First-principles data

When RbWF6 (No. 166) is calculated with GGA-PBE, the volume is 18.5 Å3/atom.